{"formula": "a-SiO2", "case": "one H2 molecule, at the saddle point of the hop through one cell's limiting aperture, a ring window of 7 Si and 7 O atoms, centered 2.27 Å from the closest atom of the undeformed glass, nearest contact H–O 2.11 Å", "xc": "r2SCAN+rVV10", "remark": "a learned potential made the glass", "overall charge on the molecule by Bader partitioning [e]": 0.00, "bond distance within the molecule [Å]": 0.737, "largest shift in position of a host atom [Å]": 0.18, "E_strain (glass) [eV]": 0.09}
{"formula": "non-crystalline silicon oxycarbide containing 9 atom % C but no H (simulation cell Si42C10O64)", "case": "one H2O molecule, at the saddle point of the hop through one cell's limiting aperture, a ring window of 9 Si and 9 O atoms, centered 2.36 Å from the closest atom of the undeformed glass, nearest contact H–O 1.71 Å", "xc": "r2SCAN+rVV10", "remark": "the glass is a bond-switching model; for the intact gas, which may also react with the glass", "overall charge on the molecule by Bader partitioning [e]": -0.03, "maximum bond length in the molecule [Å]": 0.965, "largest shift in position of a host atom [Å]": 0.28, "E_strain (glass) [eV]": 0.18}